Simulation summary

Ag₂CuCo₇ in Amm2, no. 38 was studied in optPBE-vdW (remark: doubtful: it includes the strain energy of another functional's geometry), where its energy of mixing from Co7Ag3 and Co7Cu3 in the Amm2 structure equals -16.94 meV/atom.